Computed values

With r2SCAN, we obtain for an O atom (neighbours Ga at 1.81 Å (which has 3 O), In at 2.15 Å (5 O), In at 2.18 Å (5 O); 2.79 Å from the defect) at an O vacancy (charge +1; the missing O was bonded to 2 Ga and 2 Zn; nearest metals Ga at 1.7 Å, Ga at 1.9 Å, Zn at 2.5 Å, Zn at 3.3 Å and Zn at 3.7 Å) in low-density a-InGaZnO₄ (ρ = 5.24 g/cm³) (remark: not checked against measurements; a learned potential made the glass; this form is never the stable one in HSE06) a one-third of the trace of the ¹⁷O hyperfine tensor of -47.9 MHz, a ¹⁷O hyperfine principal value (smallest in magnitude) of -36.5 MHz, an oxygen-17 principal hyperfine parameter A of intermediate magnitude of -37.0 MHz and a largest-magnitude ¹⁷O A-tensor principal component of -70.0 MHz.